First-principles data

The point defect Mn$_\text{Al}$ (12-fold site) in epsilon-Fe$_{5}$Al$_{8}$ (1 out of 16) was studied in PBEsol, where its energy of substitution equals 0.4 eV.